Calculated properties

CdSe [R3m] by r²SCAN+rVV10 → frequency of the highest phonon mode 206 cm-1, zone-center wavenumber νLO of the highest longitudinal mode 206 cm-1, average phonon frequency ⟨ω⟩ 124 cm-1, equivalent Debye temperature for the first phonon frequency moment 237 K, max. phononic bandgap width 30 cm-1, zero-point vibrational energy (ZPVE) 23.0 meV/atom; vs experiment: CdSe (P63mc): Debye temperature = 181 K; CdSe (wurtzite, P63mc): zone-centre LO phonon = 213.9 cm⁻¹ (E1, Raman)
Ag2Hf(PO4)2 [P-3], p-type transport by r²SCAN with spin–orbit coupling (remark: The holes are so heavy that they may hop rather than move in bands, which the calculation assumes) → Seebeck coefficient (1e+18 cm⁻³ doping, 600 K) 845 uV/K, Seebeck coefficient (1e+19 cm⁻³ doping, 600 K) 646 uV/K, Seebeck coefficient (1e+20 cm⁻³ doping, 600 K) 448 uV/K, Seebeck coefficient (1e+21 cm⁻³ doping, 600 K) 248 uV/K